formula & space group & case & theory & remark & result \\
\hline
AlIn3P4 & #166 & (11-20) surface plane, 5.7 Å film & r2SCAN+D4 & - & vacuum work function 4.81 eV \\
ScLaO4 & #8 & - & PBEsol & - & absorption edge at α = 10 μm⁻¹ 3.788 eV; spectral reflectance at 589 nm 16.34 %; n(589 nm) 2.357; absorption index k at 589 nm 0.000; n(193 nm) 2.371; absorption index k at 193 nm 1.434 \\
RuFe2CrNb2 & #12 & - & PBEsol & - & heat of formation -0.15 eV atom⁻¹ \\
AlAsSiS & - & two-dimensional crystal & HSE06 & doubtful & VBM depth below vacuum 6.22 eV \\
Ba4SrCa3 & P4/mmm & neutral Sr-on-Ba antisite, 32-atom cell & r2SCAN & - & DOS near E_F (about ±0.4 eV) 1.521 states/eV per atom \\
Pd7Cu4In & P-1 & - & r2SCAN & - & heat of formation -0.20 eV atom⁻¹ \\
Sc5Sb3S & #162 & chlorine at the sulfur position, 1 in 6 & PBEsol & - & substitution energy 0.82 eV \\
ZrTbSb & #139 & (1 0 0) surface plane, 4.2 Å film & PBEsol & - & γ_surf 1.40 J m-2 \\
TiZrTe3 & #11 & (1 0 0) surface plane, 13.5 Å film & SCAN+rVV10 & doubtful: it includes the strain energy of another functional's geometry & γ_surf 0.81 J m-2 \\
ZnCdSn2As4 & P1 & - & CAM-B3LYP & - & computed energy gap 2.55 eV \\
Ga4AuAgPt2 & #6 & - & PBEsol & - & DOS near E_F (about ±0.4 eV) 0.269 states/eV per atom; maximum phonon frequency at Γ (simulation cell) 225.9 cm^-1; PtAuGa2–PtAgGa2 mixing energy (Pmc21 endmembers as reference) -2.957 meV/atom \\
Sc2Cd3MgLi2Te8 & #5 & - & r2SCAN & doubtful: it includes the strain energy of another functional's geometry & heat of formation -0.94 eV atom⁻¹ \\
Ni7PdPtFe3 & #25 & - & PBEsol & - & DOS near E_F (about ±0.4 eV) 0.911 states/eV per atom; spin polarization near the Fermi level -58.24 %; highest spin magnetic moment among all atomic sites 3.024 μ_B \\
D022 niobium trialuminide & - & cobalt at the aluminum position (site 2 of 2), 1 in 27 & LDA & - & DOS near E_F (about ±0.4 eV) 0.383 states/eV per atom; spin polarization near the Fermi level -13.35 %; highest spin magnetic moment among all atomic sites 0.833 μ_B \\
Nb2Hf2C3 & #12 & (0 0 1) surface plane, 10.7 Å film & PET-OMat-S (machine-learned potential) & - & γ_surf 1.94 J m-2 \\
SnCdS2 & #123 & neutral tin vacancy, 32-atom cell & r2SCAN+D3(BJ) & - & mean outward displacement of first-shell atoms from the defect site 0.030 Å; largest displacement of a host atom 0.089 Å \\
ScAlTiO5 & Cmc21 & N substituting for O (site 4 of 5), 1 in 30 & DD-RSH-CAM & - & computed widest DOS gap near the Fermi level E_F 3.869 eV; computed HOMO-LUMO gap 3.869 eV; net μ_spin per cell 1 μ_B; highest spin magnetic moment among all atomic sites 0.591 μ_B \\
Na2CoS2 & Ibam & Sb substituting for S, 1 in 12 & r2SCAN & doubtful & substitution energy 2.75 eV \\
Sn2Ir2Ca & #129 & - & r2SCAN+rVV10 & doubtful: it includes the strain energy of another functional's geometry & heat of formation -0.53 eV atom⁻¹ \\
Pd2NiSi4 & #12 & - & r2SCAN-L & - & spectral reflectance at 589 nm 53.90 %; n(589 nm) 3.284; absorption index k at 589 nm 3.185; n(193 nm) 1.443; absorption index k at 193 nm 2.358 \\
GaInAsSb & #99 & (1 1 0) surface plane, 16.1 Å film & MACE-MPA-0 (machine-learned potential) & - & γ_surf 0.15 J m-2 \\
SnIn & #141 & (1 1 0) surface plane, 8.6 Å film & rVV10 & - & vacuum work function 4.05 eV \\
Y3Ca & #194 & barium at the calcium position, 1 in 6 & HSE06 & doubtful: it includes the strain energy of another functional's geometry & substitution energy 0.35 eV \\
Al5In3N8 & #8 & magnesium at the aluminum position (site 4 of 5), 1 in 10 & HLE17 & - & highest spin magnetic moment among all atomic sites 0.181 μ_B \\
NbTaY2O8 & #8 & molybdenum at the tantalum position, 1 in 4 & DSH & - & computed HOMO-LUMO gap 3.808 eV; net μ_spin per cell 1 μ_B; highest spin magnetic moment among all atomic sites 0.543 μ_B \\
Mo2NbTaS8 & #25 & - & LDA & - & DOS near E_F (about ±0.4 eV) 0.371 states/eV per atom \\
Rh2ZrSc & #225 & (1 1 0) surface plane, 9.1 Å film & PBEsol & - & vacuum work function 4.09 eV \\
trivanadium tetrasulfide (V3S4) & #176 & chlorine at the sulfur position (4-fold site), 12.5% Cl & HSEsol & - & DOS near E_F (about ±0.4 eV) 0.158 states/eV per atom \\
GaPd5P & #123 & indium at the gallium position, 1 in 4 & HSE06 & - & DOS near E_F (about ±0.4 eV) 0.128 states/eV per atom \\
Fe10ZrSi2 & #12 & neutral iron-on-silicon antisite defect, 26-atom cell & HSEsol & - & DOS near E_F (about ±0.4 eV) 0.392 states/eV per atom; spin polarization near the Fermi level -28.87 %; net μ_spin per cell 54.9 μ_B; highest spin magnetic moment among all atomic sites 3.120 μ_B \\
Pd5CuIn2 & Pbam & - & r2SCAN & - & DOS near E_F (about ±0.4 eV) 0.349 states/eV per atom \\
Mg3CdO4 & Pmn21 & Na substituting for Mg (site 2 of 2), 1 in 12 & r2SCAN & - & net μ_spin per cell 1 μ_B; highest spin magnetic moment among all atomic sites 0.166 μ_B \\